Calculated properties

Task: estimate the HSE06 result for Ru2Rh2Co (space group Immm).
Answer: magnetization M 0.83 μ_B/atom